DFT results

CsRb$_{2}$Ag$_{3}$As$_{2}$ [R$\bar{3}$m], -1.5% (0001) biaxial strain
functional: DD-RSH-CAM
calculated smallest direct gap: 2.312 eV

PuGe$_{3}$ [Pm$\bar{3}$m]
functional: mBEEF
remark: not the ground state
density of states within about 0.4 eV of the Fermi level: 1.189 states/eV per atom
largest spin moment on one atom: 5.161 μB

Zr$_{6}$Al$_{2}$PN [C2/m]
functional: PET-OMat-S (machine-learned potential)
volume: 19.1 Å³/atom

ordered KFeAl$_{0.5}$Ga$_{0.5}$H$_{6}$ [C2], -1.5% (001) biaxial strain
functional: PET-OMAD-S+D3(BJ) (machine-learned potential)
volume: 9.6 Å³/atom